DFT results

HSE06 gives the Cl–Cl complex (Cl_{O}–Cl_{O}) in alpha-Al2O3 (R-3c) (charge +1, spin 1/2, about C1 symmetry, nucleus: Al with 6 O at 1.93 to 2.01 Å, 2.63 Å from the atom with the most spin) (remark: this charge is never the stable one; the isotropic part lacks core polarization) a principal ²⁷Al hyperfine value (smallest in size) of 224 MHz, a principal ²⁷Al hyperfine value (middle in size) of 224 MHz and a principal ²⁷Al hyperfine value (largest in size) of 272 MHz.

HSE06 predicts that a K dopant on an Al site (K_{Al}) in w-AlN (charge -1, spin 1/2, about Cs symmetry, nucleus: Al with 4 N at 1.88 to 1.91 Å, 3.19 Å from the atom with the most spin) (remark: the isotropic part lacks core polarization) has a principal ²⁷Al hyperfine value (smallest in size) of 0.52 MHz, a principal ²⁷Al hyperfine value (middle in size) of 0.64 MHz and a principal ²⁷Al hyperfine value (largest in size) of 2.73 MHz.